Simulation summary

compound  space group  system  method  remark  result  experiment
B6As5Sb  Pm  -3% biaxial strain in the (100) plane  DFT (r2SCAN)  -  me* 0.31 m_0  -
Ag7Ga  Fmmm  -  hybrid DFT (HSE06)  -  formation energy -0.01 eV/atom  -
CdSe  Fm-3m  -  rSCAN  -  calculated band gap 0.00 eV  CdSe (phase not stated): band gap 1.74 eV (direct, approximate)
zinc-blende BeO  -  -  DFT-PBEsol  -  total-energy difference E − E_P42/mnm -12.34 meV per atom  -
W3Mo4  Fmm2  -0.8% strain applied along the [001] axis  EAM (force field)  -  strain-induced change in total energy 1.123 meV per atom; stress along the uniaxial loading direction (positive for tension) -2.844 GPa  -
CoSi2  P6/mmm  -  PET-OMat-S (machine-learned potential)  -  total-energy difference E − E_I4/mcm 654.3 meV per atom  -
RuCoPtPd  Pmmm  -  r²SCAN-L  -  average DOS within approximately ±0.2 eV of the Fermi level 1.192 states/eV per atom; mean Fermi speed 3.221 10⁵ m/s; spin polarization ratio near the Fermi energy -18.93 %; largest local spin magnetic moment μ_spin 1.956 μ_B  -
Hf2TaGe2  P4/mbm  -  DFT (LDA)  -  average DOS within approximately ±0.2 eV of the Fermi level 0.402 states/eV per atom  -
CdC2N2S2  C2/c  -  DFT (r2SCAN)  doubtful  directional harmonic mean hole mass ⟨1/mh*⟩⁻¹ 1.461 m_0  -
Y4Hf3  I4/mmm  (001)-plane biaxial strain: +1%  DFT-PBEsol  -  calculated band gap 0.00 eV  -
Nb2Sn3Te10  P-3m1  -  r²SCAN+rVV10  doubtful: two programs disagree under rev-vdW-DF2  lattice constant c 33.69 angstrom  -
SbPTe2S4  P1  on the lattice of AsPTe2S4  DFT (r2SCAN)  doubtful  me* 0.36 m_0  -